{"compound": "Bi2In3Mg8", "space_group": "Cmmm", "method": "r²SCAN", "interband part of Im ε(ω) at a photon energy of 3 eV": 16, "interband part of Im ε(ω) at a photon energy of 5 eV": 3.0}
{"compound": "Ga5Cu3Y2", "space_group": "P-4m2", "method": "r²SCAN", "interband part of Im ε(ω) at a photon energy of 0.5 eV": 57, "interband part of Im ε(ω) at a photon energy of 0.75 eV": 35, "interband part of Im ε(ω) at a photon energy of 1 eV": 22, "interband part of Im ε(ω) at a photon energy of 1.25 eV": 16, "interband part of Im ε(ω) at a photon energy of 1.5 eV": 15, "interband part of Im ε(ω) at a photon energy of 2 eV": 16}
{"compound": "Sn4Au3CuBa2", "space_group": "P-4m2", "method": "r²SCAN", "interband part of Im ε(ω) at a photon energy of 3 eV": 12, "interband part of Im ε(ω) at a photon energy of 5 eV": 6.0}
{"compound": "SnIn4Te5", "space_group": "I4/mmm", "method": "r²SCAN+rVV10", "interband part of Im ε(ω) at a photon energy of 3 eV": 17, "interband part of Im ε(ω) at a photon energy of 5 eV": 5.6}
{"compound": "AuBa3P", "space_group": "P21/m", "method": "r²SCAN+rVV10", "interband part of Im ε(ω) at a photon energy of 0.5 eV": 28, "interband part of Im ε(ω) at a photon energy of 0.75 eV": 14, "interband part of Im ε(ω) at a photon energy of 1 eV": 9.0, "interband part of Im ε(ω) at a photon energy of 1.25 eV": 5.9, "interband part of Im ε(ω) at a photon energy of 1.5 eV": 4.9, "interband part of Im ε(ω) at a photon energy of 2 eV": 5.7}
{"compound": "SnPt4Mg5", "space_group": "P4/mmm", "method": "r²SCAN", "interband part of Im ε(ω) at a photon energy of 0.5 eV": 43, "interband part of Im ε(ω) at a photon energy of 0.75 eV": 55, "interband part of Im ε(ω) at a photon energy of 1 eV": 42, "interband part of Im ε(ω) at a photon energy of 1.25 eV": 36, "interband part of Im ε(ω) at a photon energy of 1.5 eV": 32, "interband part of Im ε(ω) at a photon energy of 2 eV": 18}
{"compound": "BiIrY", "space_group": "P-62m", "method": "r²SCAN", "interband part of Im ε(ω) at a photon energy of 0.5 eV": 60, "interband part of Im ε(ω) at a photon energy of 0.75 eV": 21, "interband part of Im ε(ω) at a photon energy of 1 eV": 15, "interband part of Im ε(ω) at a photon energy of 1.25 eV": 19, "interband part of Im ε(ω) at a photon energy of 1.5 eV": 23, "interband part of Im ε(ω) at a photon energy of 2 eV": 13}
{"compound": "Ru4NbZr5", "space_group": "P4/mmm", "method": "r²SCAN", "interband part of Im ε(ω) at a photon energy of 3 eV": 19, "interband part of Im ε(ω) at a photon energy of 5 eV": 14}
{"compound": "ordered Ta0.75Nb0.25V2", "space_group": "P3m1", "method": "r²SCAN", "interband part of Im ε(ω) at a photon energy of 0.5 eV": 65, "interband part of Im ε(ω) at a photon energy of 0.75 eV": 55, "interband part of Im ε(ω) at a photon energy of 1 eV": 50, "interband part of Im ε(ω) at a photon energy of 1.25 eV": 42, "interband part of Im ε(ω) at a photon energy of 1.5 eV": 42, "interband part of Im ε(ω) at a photon energy of 2 eV": 38}
{"compound": "Au3Ca2Ge2", "space_group": "C2/m", "method": "r²SCAN", "interband part of Im ε(ω) at a photon energy of 3 eV": 12, "interband part of Im ε(ω) at a photon energy of 5 eV": 6.2}
{"compound": "AgAu7", "space_group": "Fm-3m", "method": "r²SCAN", "interband part of Im ε(ω) at a photon energy of 0.5 eV": 16, "interband part of Im ε(ω) at a photon energy of 0.75 eV": 4.2, "interband part of Im ε(ω) at a photon energy of 1 eV": 1.8, "interband part of Im ε(ω) at a photon energy of 1.25 eV": 0.92, "interband part of Im ε(ω) at a photon energy of 1.5 eV": 0.53, "interband part of Im ε(ω) at a photon energy of 2 eV": 0.53}
{"compound": "Zn3RhSc2", "space_group": "R-3m", "method": "r²SCAN", "interband part of Im ε(ω) at a photon energy of 0.5 eV": 69, "interband part of Im ε(ω) at a photon energy of 0.75 eV": 36, "interband part of Im ε(ω) at a photon energy of 1 eV": 25, "interband part of Im ε(ω) at a photon energy of 1.25 eV": 20, "interband part of Im ε(ω) at a photon energy of 1.5 eV": 17, "interband part of Im ε(ω) at a photon energy of 2 eV": 17}